{"formula": "the reactant complex of the gas-phase protolysis TaH2Cp2F + HF → TaHCp2F2 + H2", "case": "singlet", "xc": "ωB97X-D3(BJ)", "H–H distance (bond formed in the reaction) [Å]": 2.71, "Mayer bond index for the H-H bond formed by the reaction": 0.00}